formula; symmetry; method; result
orthorhombic Zr₂GeO₂; Pmma, orthorhombic; r2SCAN; cell volume per atom 16 Å3/atom
orthorhombic NiMn₂; Pnma, orthorhombic; r2SCAN; bulk modulus 114 GPa